First-principles data

HSE06 hybrid DFT run on 4H-silicon carbide, B–Mg defect pair (B_C–Mg_Si), h site of Si, k site of C, net magnetization 2 μB in the +1 charge state and 1 μB in the 0 charge state, +1 charge state in a metastable structure (remark: one charge is never the lowest (negative U); such energies were too low in their lab check) finished: vertical emission energy if radiative (electron capture at charge +1) = 2.55 eV, vertical photoionization energy (hole release from charge +1) = 0.59 eV
DD-r²SCAN run on monoclinic hafnium oxide, N–Ta defect pair (N_O–Ta_Hf), at the O site with 3 Hf neighbors (average distance 2.08 Å), spin moment 1 μB in the +3 charge state and 0 μB in the +2 charge state, with the +2 charge state in a metastable structure (remark: one charge is never the lowest (negative U); the pair isn't bound at some charges; such values missed their lab check) finished: vertical emission energy if radiative (electron capture at charge +3) = 2.97 eV, vertical photoionization energy (electron release from charge +2) = 5.66 eV